With G0W0@ωB97X-D3(BJ)//ωB97X-D3(BJ), we obtain for gaseous Cu(thd) (name: (2,2,6,6-tetramethyl-3,5-heptanedionato)copper) (remark: not checked against measurements) an ionization energy of occupied level 13, counted from the highest, degenerate levels grouped of 13.0 eV, an ionization energy of occupied level 14, counted from the highest, degenerate levels grouped of 13.5 eV, an ionization energy of occupied level 15, counted from the highest, degenerate levels grouped of 13.6 eV, an ionization energy of occupied level 16, counted from the highest, degenerate levels grouped of 14.1 eV, an ionization energy of occupied level 17, counted from the highest, degenerate levels grouped of 14.7 eV and an ionization energy of occupied level 18, counted from the highest, degenerate levels grouped of 15.0 eV. Calculations on gaseous Al(allyl)2 (name: bis(allyl)aluminium) with G0W0@ωB97X-D3(BJ)//ωB97X-D3(BJ) (remark: not checked against measurements) yield an ionization energy of occupied level 13, counted from the highest, degenerate levels grouped of 14.8 eV, an ionization energy of occupied level 14, counted from the highest, degenerate levels grouped of 15.7 eV, an ionization energy of occupied level 15, counted from the highest, degenerate levels grouped of 16.5 eV, an ionization energy of occupied level 16, counted from the highest, degenerate levels grouped of 18.3 eV, an ionization energy of occupied level 17, counted from the highest, degenerate levels grouped of 18.7 eV and an ionization energy of occupied level 18, counted from the highest, degenerate levels grouped of 21.6 eV. Calculations on gaseous BH2(OtBu) (name: (tert-butoxy)borane) with G0W0@ωB97X-D3(BJ)//ωB97X-D3(BJ) yield an ionization energy of occupied level 13, counted from the highest, degenerate levels grouped of 19.8 eV. Calculations on gaseous Se(OH)(OiPr) (name: hydroxo(isopropoxo)selenium) with G0W0@ωB97X-D3(BJ)//ωB97X-D3(BJ) yield an ionization energy of occupied level 13, counted from the highest, degenerate levels grouped of 19.5 eV. Calculations on gaseous Fe(C6H6)(C4H6) (name: (benzene)(butadiene)iron) with G0W0@ωB97X-D3(BJ)//ωB97X-D3(BJ) (remark: not checked against measurements) yield an ionization energy of occupied level 13, counted from the highest, degenerate levels grouped of 15.2 eV, an ionization energy of occupied level 14, counted from the highest, degenerate levels grouped of 16.1 eV, an ionization energy of occupied level 15, counted from the highest, degenerate levels grouped of 16.2 eV, an ionization energy of occupied level 16, counted from the highest, degenerate levels grouped of 16.9 eV, an ionization energy of occupied level 17, counted from the highest, degenerate levels grouped of 18.0 eV and an ionization energy of occupied level 18, counted from the highest, degenerate levels grouped of 19.7 eV. Calculations on gaseous Co(CO)3 (name: tricarbonylcobalt) with G0W0@ωB97X-D3(BJ)//ωB97X-D3(BJ) (remark: not checked against measurements) yield an ionization energy of occupied level 13, counted from the highest, degenerate levels grouped of 34.9 eV. With G0W0@ωB97X-D3(BJ)//ωB97X-D3(BJ), we obtain for gaseous FeO(OH)2 (name: dihydroxooxoiron) (remark: not checked against measurements) an ionization energy of occupied level 13, counted from the highest, degenerate levels grouped of 15.2 eV, an ionization energy of occupied level 14, counted from the highest, degenerate levels grouped of 15.5 eV, an ionization energy of occupied level 15, counted from the highest, degenerate levels grouped of 17.2 eV, an ionization energy of occupied level 16, counted from the highest, degenerate levels grouped of 17.8 eV, an ionization energy of occupied level 17, counted from the highest, degenerate levels grouped of 17.9 eV and an ionization energy of occupied level 18, counted from the highest, degenerate levels grouped of 28.1 eV.